Simulation summary

Formula & Space group & Functional & Remark & Minimum distance from Rb to its nearest neighbors [angstrom] & Longest Rb–neighbour distance in the first coordination sphere [angstrom] \\
\hline
monoclinic CsRb3Se6 & #8 & DFT-PBEsol & - & 3.395 & 3.946 \\
CsRbGa6 & Cm & DFT-PBEsol & - & 3.572 & 4.135 \\
monoclinic KRbY2Cd2As4 & #8 & DFT-PBEsol & - & 3.357 & 4.255 \\
monoclinic RbYAl8 & #12 & DFT (LDA) & - & 3.377 & 4.350 \\
monoclinic RbFePBr & #9 & DFT-PBEsol & doubtful & 3.387 & 3.905 \\